Calculated properties

At the hybrid DFT (HSE06) level, a (001)-oriented surface of Cs2MoO2S2 (C2/c) (13.1 Å film) shows a surface energy of 0.10 J/m2.